Calculations on a neutral nitrogen vacancy defect (Vac_N) (next to 3 Nb and 2 Ta) in TaNbN2 (P31m, trigonal) (36-atom cell, μ_i = μ_i(pure element)) with SevenNet-0 (machine-learned potential) yield a defect formation energy of 2.06 eV.
Calculations on a neutral Si vacancy (site 3 of 6) in Si6Ge5Sn (P1) (24-atom cell, from the pure elements) with rSCAN (remark: doubtful: it includes the strain energy of another functional's geometry) yield a defect formation energy of 2.05 eV.
With r²SCAN, we obtain for a neutral B vacancy in YNi2B2C (I4/mmm) (30-atom cell, from the pure elements) (remark: doubtful: it includes the strain energy of another functional's geometry) a defect formation energy of 2.18 eV.
With SevenNet-l3i5 (machine-learned potential), we obtain for a neutral tin vacancy defect (Vac_Sn) in Cu6SnGe (Pmm2, orthorhombic) (32-atom cell, μ_i = μ_i(pure element)) a defect formation energy of 1.42 eV.
Calculations on neutral gallium on the phosphorus site (Ga_P) (site 3 of 5) in Ga6P5As (P3m1, trigonal) (36-atom cell, μ_i = μ_i(pure element)) with GGA-PBE (remark: doubtful: it includes the strain energy of another functional's geometry) yield a defect formation energy of 2.55 eV.
Calculations on a neutral calcium vacancy defect (Vac_Ca) in fluorite CaF2 (F-rich limit, 48-atom supercell) with SevenNet-l3i5 (machine-learned potential) yield a defect formation energy of 1.40 eV.
Calculations on a neutral cadmium vacancy defect (Vac_Cd) in CdTe (P3m1, trigonal) (Cd-rich limit, 36-atom supercell) with GGA-PBEsol yield a defect formation energy of 2.45 eV.
Calculations on a neutral niobium vacancy defect (Vac_Nb) in TaNbS2Se2 (P-6m2, hexagonal) (24-atom cell, μ_i = μ_i(pure element)) with PET-MAD-S 1.6 (machine-learned potential) (remark: doubtful: it includes the strain energy of another functional's geometry) yield a defect formation energy of 5.97 eV.